a-InGaZnO (In:Ga:Zn = 1:4:1), O atom (neighbours Ga at 1.91 Å (which has 5 O), Ga at 2.02 Å (4 O), In at 2.32 Å (6 O), In at 2.35 Å (6 O); 1.75 Å from the defect) at an O vacancy (charge +2; the missing O was bonded to 3 Ga; nearest metals Ga at 1.6 Å, Ga at 2.3 Å, Ga at 3.0 Å, Ga at 3.2 Å and Ga at 3.3 Å), 1 eV broadening, energies calibrated against the measured ZnO peak / LAK with a full core hole on r2SCAN geometries (remark: such values missed their lab check; a learned potential made the glass; includes a lasting rearrangement of the glass) / oxygen K-edge XAS onset (0.25 Mb cross-section threshold): 531.66 eV / center of gravity of the O K-edge absorption from 528 to 548 eV: 538.57 eV / O K-edge XAS peak position (1st of 5 peaks): 533.0 eV / position of the 2nd of 5 oxygen K-edge absorption peaks: 534.9 eV / E<sub>peak</sub> (O K-edge absorption, peak 3 of 5): 536.9 eV / photon energy of the 4th of 5 absorption maxima at the oxygen K edge: 540.1 eV